Simulation summary

r²SCAN+rVV10 gives r-TiO2 (rutile phase) ((001) film clamped to the lattice of RuO2, space group P42/mnm) (remark: not checked against measurements) a mean bond length of Ti of 1.938 Å, a shortest bond of Ti of 1.920 Å, an effective coordination number of Ti of 6, a largest displacement of Ti from its ideal site of 0.00 Å and a largest displacement of O from its ideal site of 0.01 Å.
r²SCAN+rVV10 predicts that TiO2 in the rutile structure with Y on 2 of the Ti sites and 1 O site left vacant in 16 formula units (lowest arrangement found, stress-free, space group P1) (remark: not checked against measurements; the rutile cell is partly reconstructed; the rutile cell can't hold a distortion that may lower it) has a mean bond length of Ti of 1.930 Å, a shortest bond of Ti of 1.760 Å, an effective coordination number of Ti of 5.3, a largest displacement of Ti from its ideal site of 0.48 Å, a mean bond length of Y of 2.231 Å and a shortest bond of Y of 2.162 Å.
r²SCAN+rVV10 predicts that an anatase cell of 8 TiO2 units in which yttrium replaces 1 of the titanium atoms and chlorine replaces 1 of the oxygen atoms (lowest arrangement found, stress-free, space group Cm) (remark: not checked against measurements; functionals give different space groups) has a mean bond length of Ti of 1.940 Å, a shortest bond of Ti of 1.820 Å, an effective coordination number of Ti of 5.4, a largest displacement of Ti from its ideal site of 0.32 Å, a mean bond length of Y of 2.224 Å and a shortest bond of Y of 2.137 Å.
r²SCAN+rVV10 predicts that r-TiO2 (rutile phase) ((100) film at -1% biaxial strain, space group Pnnm) (remark: not checked against measurements) has a mean bond length of Ti of 1.949 Å, a shortest bond of Ti of 1.937 Å, an effective coordination number of Ti of 6, a largest displacement of Ti from its ideal site of 0.00 Å and a largest displacement of O from its ideal site of 0.04 Å.
r²SCAN+rVV10 predicts that anatase TiO2 with 1 Al for Ti and 1 interstitial H in 8 formula units (lowest arrangement found, stress-free, space group P1) (remark: not checked against measurements) has a mean bond length of Ti of 1.942 Å, a shortest bond of Ti of 1.839 Å, an effective coordination number of Ti of 5.8, a largest displacement of Ti from its ideal site of 0.14 Å, a mean bond length of Al of 1.899 Å and a shortest bond of Al of 1.851 Å.
r²SCAN+rVV10 predicts that rutile TiO2 with 1 Te for Ti in 8 formula units (stress-free, space group Cm) (remark: not checked against measurements) has a mean bond length of Ti of 1.957 Å, a shortest bond of Ti of 1.871 Å, an effective coordination number of Ti of 5.8, a largest displacement of Ti from its ideal site of 0.15 Å, a mean bond length of Te of 2.080 Å and a shortest bond of Te of 1.933 Å.